Calculated properties

r2SCAN+rVV10 gives W-terminated WC(0001) (tungsten carbide type) covered by Ru(0001) a W_sep of 5.85 J/m2, an effective work of adhesion min(W_sep, 2γ_metal) of 5.85 J/m2, a θ_c of 36 degrees and an interfacial spacing d of 2.26 Å.
HSE06 with spin–orbit coupling predicts that the interface of GaAsSb (81.25% Sb) with InGaAs (75% In) on a (001) InP substrate has a conduction band offset ΔE_c (positive if lower in GaAs0.1875Sb0.8125) of -0.787 eV, a valence band offset ΔE_v (positive if lower in In0.75Ga0.25As) of 0.605 eV, a theoretical energy gap of GaAs0.1875Sb0.8125 of 0.630 eV and a theoretical energy gap of In0.75Ga0.25As of 0.448 eV.
r2SCAN predicts that the Ge–a-Y0.7Ga0.3O1.5 interface (remark: a learned potential made the glass; this method failed its lab check) has a dielectric film density of 4.921 g/cm3 and an electronic dielectric constant of the gate insulator of 3.630.
r2SCAN+rVV10 gives Cmcm DyCl3(001) on Amm2 BaTiO3(100) a W_sep of 0.28 J/m2, a shortest interatomic distance across the interface of 2.81 Å and an interfacial dipole of -0.45 eV.